PBEsol run on wurtzite-type AlN with scandium substituted on 16.7% of the cation sites, (0001) film, in-plane biaxial strain 0%, a single quasi-random Al₄₀Sc₈N₄₈ configuration (remark: not checked against measurements) finished: unit-cell parameter a = 3.187 Å, cell parameter c = 4.996 Å
transition-state theory on optB88-vdW//r2SCAN+rVV10 run on amorphous Si3N4 with 4.3 NH2 and 4.3 NH per nm², (1,3-cyclohexadiene)(p-cymene)ruthenium adsorbed on a full inhibitor layer of acetylacetone (enol) (bound by Hacac + NH2* → C5H7O2* + NH3; 3.4 per nm²), 1.16 nm² cell (remark: not checked against measurements; one patch of a glass that a learned potential made; the slab has a lower form; with estimated vibrations) finished: Arrhenius desorption activation energy of the intact molecule at 250 °C = 1.02 eV, decadic logarithm of the molecular desorption rate constant in s⁻¹ at 150 °C = 6.8, decadic logarithm of the molecular desorption rate constant in s⁻¹ at 250 °C = 9.1, decadic logarithm of the molecular desorption rate constant in s⁻¹ at 350 °C = 10.7
HSE06-D3//r2SCAN+rVV10 run on XeF₂(ads) on a-InGaZnO₄, OH site density 6.9 /nm², molecularly adsorbed at 0.86 per nm² (remark: not checked against measurements; one small patch, and a learned potential made the glass; the surface is metastable, as it has a lower form; at best metastable, as a reacted form is lower in r2SCAN+rVV10) finished: E_slab+ads − E_slab − E_ads,free = -0.74 eV
harmonic transition-state theory on rev-vdW-DF2 run on *CH₃CHO → *CH₂CHO + *H over Mo(110) (remark: this method missed its lab check on barriers) finished: 200 °C forward rate constant, log10(k/s⁻¹) = 10.4, 300 °C forward rate constant, log10(k/s⁻¹) = 10.7, 400 °C forward rate constant, log10(k/s⁻¹) = 11.0, log10 of the reverse rate constant in s⁻¹ at 300 °C, per site at unit coverages = 5.8, log10 of the reactive uptake coefficient per gas-surface collision at T = 300 °C = 0.0
HSE06+D3(BJ)//r2SCAN+rVV10 run on Ta_4 cluster supported on a WS₂ monolayer, most stable structure located, not reacted with the substrate (remark: the same calculation in r2SCAN+rVV10 missed its lab check; a much lower form may have been missed; rests on an intact structure that is metastable against reacting with the surface; the program warned about an electronic state) finished: fragmentation energy, N → 2 + 2 atoms, both fragments adsorbed = 6.30 eV
ωB97M-V//r2SCAN+rVV10 run on CF₄ on dehydrated amorphous SiO₂ with strained, exposed Si and 1.4 free OH/nm², molecularly adsorbed at 0.69 per nm² (remark: the same calculation in r2SCAN+rVV10 missed its lab check; one small patch, and a learned potential made the glass; the surface is metastable, as it has a lower form) finished: E_slab+ads − E_slab − E_ads,free = -0.32 eV
r2SCAN+rVV10//rev-vdW-DF2 run on H-elimination step cyclo[C(CH₂CH₃)CH₂CH₂CH₂CH₂CH]* → cyclo[C(CH₂CH₃)CH₂CH₂CH₂CHCH]* + H* on an Ru(101̄1) slab (remark: the same calculation in rev-vdW-DF2 missed its lab check) finished: activation barrier relative to the adsorbed reactant = 0.12 eV, transition-state energy referenced to the vapor-phase reactant = -1.88 eV
r2SCAN-D4/SMD//B3LYP-D4 run on aqueous cleavage of the Si-N bond of SiH3-NHSiH3 (a cluster model of hydrogen-rich nitride or polysilazane) by F⁻, 3 additional explicit water molecules, 1 M etchant, associative mechanism (remark: this method missed its lab check; the change with temperature is unreliable; rough, as its top isn't a saddle; ωB97M-V's Si-N barriers are far below those from measured etch rates) finished: log10 of the Eyring rate constant per bond (s⁻¹) at 80 °C and 1 M etchant = 1.2
ωB97M-V/C-PCM//B3LYP-D4 run on breaking of the silicon–hydrogen bond of Si(OSiH₃)₃-H, a cluster mimicking the native oxide of silicon, by HCl in water, direct reaction with 1 M pre-associated etchant without forming an adduct, 3 extra explicit solvent waters (remark: this method missed its lab check; the change with temperature is unreliable) finished: log10 of the pseudo-first-order Eyring rate constant per bond in s⁻¹ at 80 °C and 1 mol/L preassociated etchant = -8.7
HSE06 on r2SCAN geometries run on P63mc phase of GaN incorporating 2.7×10²¹ Cd atoms per cm³ in place of 6.25% of its Ga atoms, neutral dopants in a periodic supercell, undoped r2SCAN lattice parameters, without SOC (remark: not checked against measurements) finished: calculated undoped host band gap = 3.199 eV
r2SCAN+rVV10 run on a shorted capacitor of polar (Pca21) Hf0.5Zr0.5O2 (001) between Ti-ended TiB2(0001) electrodes, 8 cation planes thick, ordered alloy, AlB2-type TiB2 strained to fit the film, abrupt single-domain model, polarization counted from cubic fluorite (remark: not checked against measurements) finished: second in-plane principal strain ε2 of the electrode lattice-matched to the film (tension positive) = -0.1 %, maximum principal strain of the electrode matched to the film (tensile positive) = 0.2 %
PBE0-D3(BJ)//ωB97X-D3(BJ) run on reaction Hf(SiCl₃)Cl₃(g) + e⁻ → Hf(SiCl₃)Cl₂(g) + Cl⁻(g) (remark: not checked against measurements) finished: thermodynamic threshold (T = 0 K) = 1.88 eV